SiP (space group R3m), 2D sheet, 1 layer | r²SCAN+D3(BJ) | IP: 6.18 eV
ferruccite (NaBF4), (100) face, 10.2 Å film | DFT-r2SCAN | IP: 9.95 eV
NaGeBiTe3(11-20) surface (space group P3m1), 6.5 Å film | DFT-HSE06 | IP: 4.96 eV
BeZnTe2(110) surface (space group I-42d), 8.3 Å film | DFT-HSE06 | IP: 5.80 eV
MgZn2P2, (11-20) film, about 8 Å thick (on the ordered crystal's own axes), with Be for the outermost Zn | DFT-PBEsol | IP: 4.94 eV
Tl2HgSiSe4(100) surface (space group I-42m), 11.9 Å film | DFT-r2SCAN | IP: 5.57 eV
TiSn4S5Se5 (space group Cm), 2D sheet, 1 layer | HSE06+D3(BJ) | IP: 6.46 eV
InAlAsSb(11-20) surface (space group P3m1), 4.3 Å film | WC | IP: 5.21 eV
ZnGePAs(010) surface (space group Cc), 3.9 Å film | DFT-r2SCAN | IP: 5.72 eV
SrTcO3, thin film exposing the (110) face, about 10 Å thick (on the ordered crystal's own axes) | DFT-PBEsol | IP: 3.71 eV
Mg2CdS2Se(100) surface (space group Cmc21), 12.3 Å film | DFT-PBEsol | IP: 6.22 eV
Pb2O3(001) surface (space group Pnma), 5.9 Å film | mBEEF | IP: 5.64 eV